{"compound": "WTi4", "space_group": "C2/m", "system": "with the lattice vectors of WMo4", "method": "HSE03", "DOS within ~0.2 eV of EF [states/eV per atom]": 0.962}
{"compound": "B3GaAs4", "space_group": "P3m1", "system": "with the lattice vectors of B3GaP4", "method": "GGA-PBEsol", "DOS within ~0.2 eV of EF [states/eV per atom]": 0.133}
{"compound": "Pt2Te2SeS", "space_group": "Pm", "method": "GGA-PBEsol", "remark": "doubtful: it relaxed to a cell whose proportions differ from the given one's by over 8%", "DOS within ~0.2 eV of EF [states/eV per atom]": 0.330, "arithmetic mean of the Voigt and Reuss shear moduli [GPa]": 40.67, "aggregate Young's modulus Y (VRH) [GPa]": 102.3, "direction-averaged Drude plasma frequency [eV]": 3.235, "⟨ρλ⟩ (orientational average) [10⁻¹⁶ Ω m²]": 25.77, "VRH Poisson's ratio": 0.258}
{"compound": "Zr2VIn", "space_group": "P4/mmm", "method": "DFT-LDA", "DOS within ~0.2 eV of EF [states/eV per atom]": 1.149, "average Fermi velocity [10⁵ m/s]": 2.622}
{"compound": "PdCuAl2", "space_group": "Fm-3m", "method": "DFT-LDA", "DOS within ~0.2 eV of EF [states/eV per atom]": 0.202, "average Fermi velocity [10⁵ m/s]": 12.02}
{"compound": "Ti2PtAu", "space_group": "P4/mmm", "method": "optB86b-vdW", "DOS within ~0.2 eV of EF [states/eV per atom]": 1.124, "average Fermi velocity [10⁵ m/s]": 3.766}
{"compound": "Nb3Mo3IrAl", "space_group": "R3", "method": "r2SCAN meta-GGA", "remark": "doubtful: the average over energy may be far from the value at the Fermi level itself, and can even change the other way", "DOS within ~0.2 eV of EF [states/eV per atom]": 1.104}
{"compound": "MnGaSi", "space_group": "I4/mmm", "method": "GGA-PBEsol", "DOS within ~0.2 eV of EF [states/eV per atom]": 0.662, "arithmetic mean of the Voigt and Reuss shear moduli [GPa]": 78.88, "aggregate Young's modulus Y (VRH) [GPa]": 201.6, "elastic stiffness c11 [GPa]": 257.4, "elastic stiffness c12 [GPa]": 111.9, "elastic stiffness c13 [GPa]": 91.03}
{"compound": "Sn3GeSi2", "space_group": "Imm2", "method": "optB88-vdW", "DOS within ~0.2 eV of EF [states/eV per atom]": 0.068}
{"compound": "FeRh2In", "space_group": "P4/mmm", "method": "r2SCAN meta-GGA", "DOS within ~0.2 eV of EF [states/eV per atom]": 0.568, "average Fermi velocity [10⁵ m/s]": 3.422, "spin polarization around the Fermi energy [%]": -43.00, "maximum local spin moment [Bohr magnetons]": 3.482}
{"compound": "V2Pd", "space_group": "P4/nmm", "method": "SCAN", "DOS within ~0.2 eV of EF [states/eV per atom]": 0.875}
{"compound": "TaPd2Cu", "space_group": "I4/mmm", "method": "optB88-vdW", "DOS within ~0.2 eV of EF [states/eV per atom]": 0.573, "average Fermi velocity [10⁵ m/s]": 2.649}
{"compound": "Mn3Pt2", "space_group": "P4/mmm", "method": "AM05", "remark": "not the ground state; doubtful", "DOS within ~0.2 eV of EF [states/eV per atom]": 0.820, "spin polarization around the Fermi energy [%]": 11.77, "maximum local spin moment [Bohr magnetons]": 3.630}
{"compound": "BaLa", "space_group": "Cmmm", "method": "HSE06 hybrid DFT", "DOS within ~0.2 eV of EF [states/eV per atom]": 1.350, "average Fermi velocity [10⁵ m/s]": 2.866, "arithmetic mean of the Voigt and Reuss shear moduli [GPa]": 8.35, "aggregate Young's modulus Y (VRH) [GPa]": 21.28, "VRH Poisson's ratio": 0.274, "isotropic aggregate VP [km/s]": 2.391}
{"compound": "Sn7C", "space_group": "Pmm2", "system": "+1.5% uniaxial strain along [001]", "method": "HSE06 hybrid DFT", "DOS within ~0.2 eV of EF [states/eV per atom]": 0.095, "E_strained − E_unstrained [meV atom⁻¹]": 1.266, "uniaxial tensile stress (negative in compression) [GPa]": 0.921}
{"compound": "Zn7P", "space_group": "Fm-3m", "system": "with the lattice vectors of Cu7P", "method": "LDA (VWN)", "DOS within ~0.2 eV of EF [states/eV per atom]": 0.261}
{"compound": "Ti2MnVPt4", "space_group": "Cmmm", "method": "MS-B86bl", "DOS within ~0.2 eV of EF [states/eV per atom]": 0.682, "spin polarization around the Fermi energy [%]": -19.25, "maximum local spin moment [Bohr magnetons]": 3.782}
{"compound": "half-Heusler MgPtSb", "method": "GGA-PBEsol", "DOS within ~0.2 eV of EF [states/eV per atom]": 0.413, "average Fermi velocity [10⁵ m/s]": 8.052}
{"compound": "TaWSe3Te", "space_group": "P3m1", "system": "(0001) plane strained biaxially by +1.5%", "method": "rSCAN", "DOS within ~0.2 eV of EF [states/eV per atom]": 0.468}
{"compound": "Zr2CSb", "space_group": "P63/mmc", "method": "HSE06 hybrid DFT", "DOS within ~0.2 eV of EF [states/eV per atom]": 0.427}
{"compound": "L10 NbIr", "system": "(110) plane strained biaxially by -1.6%", "method": "GGA-PBEsol", "DOS within ~0.2 eV of EF [states/eV per atom]": 0.771, "average Fermi velocity [10⁵ m/s]": 6.316, "E_strained − E_unstrained [meV atom⁻¹]": 8.422, "⟨σ∥⟩ (tension positive) [GPa]": -5.430}
{"compound": "ZrAgGa2", "space_group": "P4/mmm", "system": "pressure: 6 GPa", "method": "vdW-DF3-opt1", "DOS within ~0.2 eV of EF [states/eV per atom]": 0.346, "average Fermi velocity [10⁵ m/s]": 6.373}
{"compound": "AuCu", "space_group": "R-3m", "method": "DFT-LDA", "DOS within ~0.2 eV of EF [states/eV per atom]": 0.303, "average Fermi velocity [10⁵ m/s]": 11.02}
{"compound": "CaIrGaSi", "space_group": "R3m", "system": "with the lattice vectors of CaIrGaAl", "method": "r²SCAN+rVV10", "DOS within ~0.2 eV of EF [states/eV per atom]": 0.430, "average Fermi velocity [10⁵ m/s]": 6.530}